Simulation summary

rev-vdW-DF2//r²SCAN+rVV10 gives the reaction In(CH3)2* → InCH3* + CH3* (decomposition of an adsorbed fragment; the group's CH3 moves to a surface In atom that is bonded to its site, and its In atom bonds to a surface In atom that is bonded to its site) at two bonded surface atoms (In-CH3 and P-In(CH3)2) on otherwise unpassivated InP(110) surface (A = 1.47 nm² per surface cell) (remark: r2SCAN+rVV10 missed its lab check on barriers; the surface rearranged as it relaxed) a ΔE‡ (from the start of the path) of 0.60 eV and an activation energy of the reverse reaction of 0.53 eV.

RPBE//r²SCAN+rVV10 gives the reaction N2H4 → NHNH2* + H* (dissociative adsorption) on bare Ge(100) with asymmetric dimers in a p(2×2) arrangement (A = 1.28 nm² per surface cell) (remark: r2SCAN+rVV10 missed its lab check on barriers) a ΔE‡ (from the adsorbed state) of 1.25 eV, an energy of the transition state above the separated reactants of 0.62 eV and an activation energy of the reverse reaction of 0.78 eV.

rev-vdW-DF2//r²SCAN+rVV10 predicts that the ligand transfer O* + BBr3 → O-BBr2* + Br*, which hands Br to a top Mg atom (originally bonded to 5 O) on unpassivated MgO(100) surface (surface area of 1.41 nm² per cell) (remark: not checked against measurements; the ligand ends on another atom; the saddle may be that of another motion) has a barrier height measured from the adsorbed state of 0.73 eV, a ΔETS (relative to the separated reactants) of -1.35 eV and an activation energy of the reverse reaction of 0.06 eV.

r²SCAN+rVV10 gives the etch step (*O)Si(OH)3 + H2O(g) + H2O(g) → *OH + H2O(g) + Si(OH)4(g) (H2O breaking the last Si-O back bond, with a second H2O as the proton's relay; once the site has reacted with 2 H2O) on amorphous SiO₂ surface with 1.4 free OH/nm² (Si center with Si-O distances of 1.62, 1.63, 1.63 and 1.64 Å before reaction, 1.64 Å bond cleaved, 1.45 nm² simulation cell) (remark: this method missed its lab check on barriers; a higher saddle may lie on the way; one patch of a glass that a learned potential made; one site of one small amorphous model; the barrier may be largely the molecule's release from another site; the surface is metastable, as it has a lower form) a barrier height ΔE‡ above the adsorbed pre-reaction complex of 2.29 eV, a ΔETS vs. isolated reactants of -0.14 eV, a reverse barrier from the adsorbed products of 0.72 eV and a max(E_later − E_earlier) over all pairs of states on the reaction pathway, desorption included of 3.30 eV.